First-principles data

According to r2SCAN, V3P (I-4, no. 82) has a lattice constant a of 9.307 Å and a lattice constant c of 4.703 Å.

At the PBEsol level, a (010)-oriented surface of Ba2CaAg2S4 (C2/m, no. 12) (film 6.1 angstroms in thickness) shows a work function of 3.34 eV.

At the PBEsol level, Cd replacing Al (Cd_{Al}) in Ga5AlP2Sb4 (P3m1, no. 156) (1/4 substitution) shows a substitution energy of 0.65 eV.

According to r2SCAN, Si replacing B (Si_{B}) in In4GaBAs6 (P1, no. 1) (1/4 substitution) has a lattice constant a of 4.139 Å, a lattice constant b of 8.209 Å, a lattice constant c of 9.338 Å, a mean distance from the doped site to its 4 nearest neighbours of 2.509 Å and a change in volume per atom of 1.387 %.

At the r2SCAN level, a (110)-oriented surface of VCrRuGa (F-43m, no. 216) (film 6.3 angstroms in thickness) (remark: doubtful) shows a work function of 4.63 eV.

According to r2SCAN, the (001) surface of FePTe (P21/c) (8.2 Å film) has a surface energy of 1.12 J/m².

At the PBEsol level, Ag replacing Mo (Ag_{Mo}) (next to 4 Nb and 4 W) in Nb3W2Mo4 (P-3m1, no. 164) (1/16 substitution) shows a density of states within about 0.4 eV of the Fermi level of 0.584 states/eV per atom.

According to HSE12, a (11-20)-oriented surface of KScO2 (P63/mmc, no. 194) (film 8.0 angstroms in thickness) has a calculated band gap of 3.69 eV.

According to rev-vdW-DF2, Pb replacing Sn (Pb_{Sn}) in Ag7Sn (Fm-3m, no. 225) (1/4 substitution) (remark: doubtful: it includes the strain energy of another functional's geometry) has a substitution energy of 0.47 eV.

At the PBEsol level, TaMo6 (I4/mmm, no. 139) shows a bulk modulus of 271 GPa.

According to r2SCAN, a (010)-oriented surface of Ba3CaMg (Cmcm, no. 63) (film 12.1 angstroms in thickness) has a work function of 2.36 eV.

According to r2SCAN, Al replacing In (Al_{In}) in InGa2Sb3 (C2, no. 5) (1/6 substitution) has a density of states within about 0.4 eV of the Fermi level of 0.343 states/eV per atom.

At the MACE-MPA-0 (machine-learned potential) level, neutral antisite Ag on the Zn sublattice (Ag_{Zn}) (site 3 of 3) in Ca2AgZn4Ge3 (P-4m2, no. 115) (30-site supercell, all Δμ = 0 relative to the elemental phases) shows a formation energy of 0.24 eV.

At the r²SCAN+SOC level, BaZnAlSi2 (I-4m2, no. 119) shows a volume of 20.9 Å³ per atom.

According to HSE06, the (001) surface of Pd8AgZn2 (Immm) (11.9 Å film) has a work function of 4.92 eV.

According to HSE06, Zr replacing Ta (Zr_{Ta}) in gamma-Ba4Ta2O9 (P63/m, no. 176) (1/4 substitution) has a calculated widest gap near the Fermi level of 3.411 eV, a calculated gap between filled and empty levels of 2.057 eV, a net spin moment of the cell of 1 μB and a largest spin moment on one atom of 0.524 μB.

According to rev-vdW-DF2, Ag replacing Rh (Ag_{Rh}) (next to 10 Ir and 2 Rh) in Ir5Rh3 (Cmmm, no. 65) (1/12 substitution) (remark: doubtful: it includes the strain energy of another functional's geometry) has a substitution energy of 1.71 eV.

According to r2SCAN, CsLuTe2 (R-3m, no. 166) has a mean electron effective mass of 0.43 electron masses.

According to HISS, the (110) surface of Sc2CuSe (Cmcm) (10.8 Å film) has a density of states within about 0.2 eV of the Fermi level of 0.442 states/eV per atom.

According to TASK, the (101) surface of AcZnAsO (P4/nmm) (7.6 Å film) has an electron affinity of 2.10 eV.

At the TPSS level, AlGaGe2O7 (Cc, no. 9) (remark: doubtful) shows a hole mass (harmonic mean over directions) of 4.565 m_e.

According to HISS, a (110)-oriented surface of Pd4Ag (Immm, no. 71) (film 9.0 angstroms in thickness) has a density of states within about 0.2 eV of the Fermi level of 0.643 states/eV per atom.

According to PBEsol+DMFT, Y2Pd6Si (R-3m, no. 166) has a largest lasting moment of a d shell in the paramagnet of 0.000 μB, a largest instantaneous moment of a d shell of 0.699 μB and a mass enhancement of the quasiparticles of 1.013.

According to HISS, the (11-20) surface of Cs3K2AuAs2 (R-3m) (6.0 Å film) (remark: doubtful: the result may have an error that comes from the set-up or the analysis) has a calculated smallest direct gap of 0.363 eV.

At the r²SCAN+D3(BJ) level, a (100)-oriented surface of Hg2ZnO3 (Cmc21, no. 36) (film 15.8 angstroms in thickness) shows a surface energy of 0.72 J/m².

At the PBEsol level, Al replacing In (Al_{In}) (next to 4 Po) in AgIn2Po3At (P1, no. 1) (1/8 substitution) shows a calculated gap between filled and empty levels of 0.000 eV.

According to r²SCAN+D3(BJ)-ATM, La3InGe (Fmmm, no. 69) has a density of states within about 0.2 eV of the Fermi level of 0.727 states/eV per atom.

According to PBEsol, a neutral Zn vacancy (V_{Zn}) (next to 8 Hf, 2 Mn and 4 Zn) in Hf6MnZn5 (Immm, no. 71) (supercell size: 24 atoms) has a mean outward shift of the defect site's first shell of neighbours of -0.040 Å and a largest shift of a host atom of 0.120 Å.

According to PBEsol, a neutral Ti vacancy (V_{Ti}) (next to 4 Cu, 4 Ti and 4 Zn) in Ti3CuZn2 (P4/mmm, no. 123) (24-site supercell, all Δμ = 0 relative to the elemental phases) has a formation energy of 2.26 eV.

At the r2SCAN level, InAl2P2Sb (I-4m2, no. 119) shows a formation energy of -0.41 eV per atom.

At the HSE06 level, a (010)-oriented surface of InBiTe (Pnma, no. 62) (film 4.4 angstroms in thickness) shows a calculated band gap of 0.00 eV.

At the PBEsol level, a (110)-oriented surface of Cu2HgGeS2Te2 (Fmm2, no. 42) (film 14.5 angstroms in thickness) (remark: doubtful: the cells may differ in a second way, such as a distortion that only some of them made, so their differences needn't come from the stated change) shows an ionization potential of 5.10 eV.